DFT results

* an isolated pair of neutral Cl and Mn atoms, lowest electronic state found, relative to the separate atoms: scalar-relativistic LDA (remark: not checked against measurements) interatomic potential energy U(r) at r = 1.1 Å 38.84 eV, interatomic potential energy U(r) at r = 1.2 Å 23.75 eV, interatomic potential energy U(r) at r = 1.3 Å 13.67 eV, interatomic potential energy U(r) at r = 1.4 Å 6.948 eV, interatomic potential energy U(r) at r = 1.5 Å 2.495 eV, interatomic potential energy U(r) at r = 1.6 Å -0.392 eV
* Br + Rb system (two neutral atoms in free space), pair energy minus the sum of the isolated-atom energies, lowest state found: scalar-relativistic MP2 (remark: not checked against measurements) interatomic potential energy U(r) at r = 1.2 Å 82.53 eV, interatomic potential energy U(r) at r = 1.3 Å 56.89 eV, interatomic potential energy U(r) at r = 1.4 Å 40.04 eV, interatomic potential energy U(r) at r = 1.5 Å 28.79 eV, interatomic potential energy U(r) at r = 1.6 Å 20.52 eV, interatomic potential energy U(r) at r = 1.8 Å 9.021 eV